First-principles data

B1 Ba1 F10 P1 [P6̄2m]
functional: DFT-r2SCAN
calculated smallest direct gap: 8.59 eV

molybdenite (MoS₂) [P6₃/mmc], N–Nb defect pair (N_S–Nb_Mo)
functional: DFT-HSE06
E_bind (> 0 is attractive) for (N_S-Nb_Mo)× from N_S× + Nb_Mo′ + h⁺: 0.31 eV
E_bind (> 0 is attractive) for (N_S-Nb_Mo)′ from N_S× + Nb_Mo′: 0.04 eV
E_bind (> 0 is attractive) for (N_S-Nb_Mo)′′ from N_S′ + Nb_Mo′: -0.50 eV

F4 Li1 Sb1(110) surface [P2₁3], outermost layer F, subsurface Li, from the bulk band edges
functional: DFT-HSE06
electron affinity χ: 2.0 eV

Ba1 La2 S5 Zn1 [I4/mcm], self-trapped electron polaron
functional: DFT-r2SCAN
remark: no self-trapped carrier was found
polaron stabilization energy: 0.00 eV

HfNi5 [F-43m], (110) surface, ending in half a plane of Ni over HfNi3
functional: DFT-r2SCAN
WF: 4.2 eV

Zn3Mo2O9 [P21/m], Cl on O's site, site 2e at 0.58 0.25 0.16
functional: r2SCAN with HSE06 band edges
remark: further charges may be stable
no-phonon line energy for hole trapping by the defect in charge state 0: 3.12 eV
structural relaxation energy after a defect of charge 0 captures a hole: 1.04 eV
avg. phonon energy (h⁺ capture at q = 0): 68 meV
lower bound on the Huang–Rhys factor S for hole capture in charge state 0: 15.3
classical barrier ΔE_b for non-radiative hole capture in the 0 charge state: 1.03 eV
luminescence band maximum for radiative capture of a hole by the defect with charge 0: 2.07 eV

Mg5Te4Se [P3m1], Se vacancy, site 1b at 1/3 2/3 0.02, in the growth that favours it most
functional: r2SCAN+rVV10 with HSE06 band edges
midgap formation energy: 1.10 eV

Cu4 La3 O2 P4(001) surface [I4/mmm], outermost layer P, subsurface La and, on the other side, outermost layer 2 Cu, subsurface P
functional: DFT-r2SCAN
surface energy γ̄ (mean of top and bottom surfaces): 0.81 J m-2
average of the principal surface stresses (mean of both faces, tension positive): -0.6 N/m

C₁₅H₁₅NO₈ [P1̄], Cl incorporated on the O sublattice, site 2i at 0.24 0.18 0.46
functional: r2SCAN+rVV10 with HSE06 band edges
charge-state transition level (+/0) referenced to the VBM: 0.59 eV
charge-state transition level (+/0) under the CBM: 2.68 eV
charge-state transition level (0/-) referenced to the VBM: 2.41 eV
charge-state transition level (0/-) under the CBM: 0.86 eV

ReFeP [Pnma], (100) surface, ending in P over Fe
functional: DFT-r2SCAN
surface energy σ: 3.0 J m-2

As1 Ru1 Sb1(011) surface [Pmn2₁], outermost layer Sb, subsurface Sb and Ru, from the bulk band edges
functional: DFT-HSE06
E_vac − E_VBM: 4.9 eV

α-quartz SiO₂ [P3₂21], C–Hf defect pair (C_Si–Hf_Si)
functional: DFT-HSE06
remark: C_Si–Hf_Si can rearrange into a lower defect; shallow levels aren't counted
max. stable charge state: 1 e